Computed values

Within r2SCAN ΔSCF, S$_{\mathrm{O}}$-Y$_{\mathrm{Hf}}$ in m-hafnium(IV) oxide (charge -1, on the O site with 3 Hf at 2.04 to 2.14 Å, atom: Y with 6 O at 2.16 to 2.36 Å and 1 S at 2.67 Å, part of the defect) (remark: such values missed their lab check, which had only other elements) is found to have an Y 3d core-level binding energy shift relative to substitutional Y on the Hf site in charge state -1 of 0.08 eV, an initial-state term of ΔE$_{B}$(Y 3d) (reference: Y on the Hf site, defect charge -1) of 0.24 eV and a core-hole screening contribution to the Y 3d binding-energy shift with respect to substitutional Y_Hf with charge -1 of -0.16 eV.